DFT results

| formula | case | method | remark | bare-substrate work function [eV] |
|---|---|---|---|---|
| bare Ir(111) | ordered monolayer of the thiol C7H8S (R-SH → RS* + ½ H2, R = benzyl), 3.93 molecules per nm², 2 per cell | rev-vdW-DF2 | not checked against measurements | 5.80 |